Relaxed structures from a DFT study of HfCp2Me2 adsorbed on diamond(100)-(2×1), with one H on each dimer atom

They can include metastable forms and reference structures, such as a clean host or a free molecule. Learned potentials proposed many of the starting structures, and made any amorphous part.

A slab (C140H48Hf), relaxed in r2SCAN+rVV10 with the first 64 atoms held:
189
Lattice="10.0616 0 0 0 10.0616 0 0 0 29" pbc="T T F"
H 0 0.053 5.001
H 2.515 0.054 5
H 5.031 0.055 5
H 7.546 0.054 5
H 0 2.539 5.028
H 2.516 2.54 5.028
H 5.031 2.541 5.029
H 7.546 2.54 5.028
H 0 5.085 5
H 2.516 5.085 5
H 5.031 5.085 5.001
H 7.546 5.085 5
H 0 7.57 5.028
H 2.517 7.57 5.029
H 5.031 7.57 5.028
H 7.545 7.57 5.029
C 0 0.473 6.012
C 2.515 0.473 6.011
C 5.031 0.474 6.012
C 7.546 0.473 6.011
C 0 2.096 6.029
C 2.515 2.097 6.029
C 5.031 2.097 6.03
C 7.546 2.097 6.029
C 0 5.504 6.012
C 2.515 5.504 6.012
C 5.031 5.504 6.012
C 7.546 5.504 6.012
C 0 7.127 6.03
C 2.516 7.127 6.03
C 5.031 7.127 6.029
C 7.546 7.127 6.03
C 1.258 0.11 6.818
C 3.773 0.11 6.818
C 6.288 0.11 6.818
C 8.804 0.11 6.818
C 1.258 2.446 6.843
C 3.773 2.446 6.844
C 6.289 2.446 6.844
C 8.804 2.446 6.843
C 1.258 5.141 6.818
C 3.773 5.141 6.819
C 6.288 5.141 6.819
C 8.804 5.141 6.818
C 1.258 7.477 6.843
C 3.774 7.477 6.843
C 6.288 7.477 6.843
C 8.804 7.477 6.843
C 1.258 3.808 7.638
C 3.773 3.808 7.638
C 6.289 3.808 7.638
C 8.804 3.808 7.638
C 1.258 8.839 7.638
C 3.773 8.839 7.638
C 6.288 8.839 7.638
C 8.804 8.839 7.638
C 1.258 1.258 7.823
C 3.773 1.258 7.823
C 6.288 1.258 7.823
C 8.804 1.258 7.823
C 1.258 6.289 7.823
C 3.773 6.289 7.824
C 6.288 6.289 7.824
C 8.804 6.289 7.823
C 0 3.809 8.563
C 2.515 3.809 8.563
C 5.031 3.809 8.563
C 7.546 3.809 8.563
C 0 8.839 8.563
C 2.515 8.839 8.563
C 5.031 8.839 8.563
C 7.546 8.839 8.563
C 0 1.261 8.675
C 2.515 1.261 8.675
C 5.031 1.261 8.675
C 7.546 1.261 8.675
C 0 6.292 8.675
C 2.515 6.292 8.675
C 5.031 6.292 8.675
C 7.546 6.292 8.675
C 0 2.556 9.456
C 2.515 2.555 9.456
C 5.031 2.556 9.456
C 7.546 2.556 9.457
C 0 7.587 9.457
C 2.515 7.587 9.456
C 5.031 7.587 9.457
C 7.546 7.587 9.457
C 0 0.008 9.569
C 2.515 0.008 9.568
C 5.031 0.008 9.569
C 7.546 0.008 9.569
C 0 5.039 9.569
C 2.515 5.039 9.568
C 5.031 5.039 9.569
C 7.546 5.039 9.569
C 1.258 2.558 10.308
C 3.773 2.558 10.308
C 6.288 2.558 10.308
C 8.804 2.558 10.308
C 1.258 7.589 10.308
C 3.773 7.589 10.308
C 6.289 7.589 10.309
C 8.804 7.589 10.308
C 1.258 0.009 10.494
C 3.773 0.009 10.494
C 6.288 0.009 10.494
C 8.804 0.009 10.494
C 1.258 5.04 10.494
C 3.773 5.04 10.494
C 6.288 5.04 10.495
C 8.804 5.04 10.494
C 1.258 1.371 11.289
C 3.773 1.371 11.289
C 6.288 1.371 11.289
C 8.804 1.371 11.288
C 1.258 3.707 11.312
C 3.772 3.707 11.312
C 6.288 3.707 11.313
C 8.804 3.707 11.313
C 1.258 6.403 11.288
C 3.773 6.403 11.288
C 6.288 6.402 11.29
C 8.804 6.402 11.29
C 1.258 8.738 11.313
C 3.773 8.738 11.313
C 6.288 8.738 11.314
C 8.804 8.738 11.314
C 0 1.721 12.101
C 2.515 1.722 12.102
C 5.03 1.721 12.101
C 7.546 1.72 12.102
C 0.001 3.344 12.118
C 2.515 3.345 12.119
C 5.03 3.344 12.118
C 7.546 3.344 12.119
C 0.001 6.752 12.102
C 2.515 6.752 12.102
C 5.029 6.752 12.102
C 7.546 6.752 12.104
C 0 8.374 12.119
C 2.515 8.375 12.12
C 5.03 8.374 12.119
C 7.546 8.375 12.12
H 0.002 1.274 13.102
H 2.515 1.279 13.104
H 5.029 1.274 13.102
H 7.546 1.274 13.103
H 0.008 3.769 13.127
H 2.515 3.767 13.13
H 5.023 3.769 13.127
H 7.546 3.769 13.128
H 0.004 6.314 13.104
H 2.515 6.311 13.105
H 5.026 6.314 13.104
H 7.546 6.316 13.108
H 0 8.792 13.132
H 2.515 8.793 13.131
H 5.031 8.792 13.132
H 7.546 8.794 13.133
H 6.071 4.995 14.598
H 9.003 4.996 14.601
H 6.206 2.572 14.935
H 8.886 2.574 14.944
C 5.874 5.367 15.609
C 9.198 5.37 15.612
H 5.817 6.459 15.551
H 9.251 6.463 15.553
C 6.838 2.512 15.808
C 8.248 2.513 15.813
H 0.135 5.009 15.886
H 4.876 5.004 15.882
Hf 7.535 4.667 16.933
C 6.395 2.439 17.152
C 8.681 2.441 17.16
H 7.53 7.841 17.239
H 5.365 2.434 17.479
H 9.707 2.437 17.495
C 7.53 7.008 17.926
C 7.535 2.376 17.984
H 5.362 6.604 18.202
H 9.697 6.607 18.213
C 6.386 6.35 18.427
C 8.672 6.352 18.432
H 7.531 2.316 19.061
C 6.818 5.275 19.234
C 8.238 5.276 19.238
H 6.18 4.582 19.762
H 8.874 4.585 19.769
